Calculations on YAlC (Cmcm) with DFT-r2SCAN yield a λ × mean-squared phonon energy from r2SCAN (SOC correction included, if any) of 347 meV² and an Allen-Dynes logarithmic average frequency ωln (r2SCAN, any SOC correction included) of 32.1 meV. Calculations on rhombohedral Sr2Mg16In (R3m) with DFT-r2SCAN yield a λ × mean-squared phonon energy from r2SCAN (SOC correction included, if any) of 102 meV² and an ω_log of 15.9 meV. Calculations on Sc2InS (R-3m) with DFT-r2SCAN yield a λ × mean-squared phonon energy from r2SCAN (SOC correction included, if any) of 147 meV² and an ω_log of 14.4 meV. With DFT-r2SCAN, we obtain for trigonal Rh2Ag (P-3m1) a λ × mean-squared phonon energy from r2SCAN (SOC correction included, if any) of 121 meV² and an Allen-Dynes logarithmic average frequency ωln (r2SCAN, any SOC correction included) of 17.8 meV. Calculations on orthorhombic ScRhSi2 (Pnma) with DFT-r2SCAN yield a λ × mean-squared phonon energy from r2SCAN (SOC correction included, if any) of 188 meV², an Allen-Dynes logarithmic average frequency ωln (r2SCAN, any SOC correction included) of 24.7 meV and a defect-free depairing current density jdp of 0.00 MA/cm². With DFT-r2SCAN, we obtain for hexagonal Sc2Ni3Be (P6_3/mmc) a λ × mean-squared phonon energy from r2SCAN (SOC correction included, if any) of 234 meV² and an Allen-Dynes logarithmic average frequency ωln (r2SCAN, any SOC correction included) of 20.7 meV. With Eliashberg theory (on r2SCAN's linear response, with PBEsol's spin-orbit correction), we obtain for rhombohedral LuHfN2 (R-3m) a λ × mean-squared phonon energy from r2SCAN (SOC correction included, if any) of 882 meV² and an ω_log of 32.1 meV. With DFT-r2SCAN, we obtain for EuGe2-type CaSi2 (P-3m1) a λ × mean-squared phonon energy from r2SCAN (SOC correction included, if any) of 181 meV², an Allen-Dynes logarithmic average frequency ωln (r2SCAN, any SOC correction included) of 21.8 meV and a thermodynamic critical magnetic field at 0 K of 0 mT. With DFT-r2SCAN, we obtain for trigonal NaCu4S4 (P-3m1) a λ × mean-squared phonon energy from r2SCAN (SOC correction included, if any) of 88 meV² and an ω_log of 12.9 meV. With DFT-r2SCAN, we obtain for Sr2CuSi3 (Fmmm) a λ × mean-squared phonon energy from r2SCAN (SOC correction included, if any) of 79 meV² and an Allen-Dynes logarithmic average frequency ωln (r2SCAN, any SOC correction included) of 22.0 meV. Calculations on Y2CuS (Cmcm) with DFT-r2SCAN yield a λ × mean-squared phonon energy from r2SCAN (SOC correction included, if any) of 101 meV² and an Allen-Dynes logarithmic average frequency ωln (r2SCAN, any SOC correction included) of 13.8 meV. With DFT-r2SCAN, we obtain for tetragonal Mg2TiIn4 (I4/mmm) a λ × mean-squared phonon energy from r2SCAN (SOC correction included, if any) of 74 meV² and an Allen-Dynes logarithmic average frequency ωln (r2SCAN, any SOC correction included) of 11.4 meV.